DFT results

* Fe1 Pt5 Zn4 [P4/mmm], (110) face, 7.9 Å film: r2SCAN meta-GGA avg. NN distance rNN 2.609 Å, separation of the film's two opposite outermost atomic planes 6.296 Å, separation of the closest pair of atoms 2.571 Å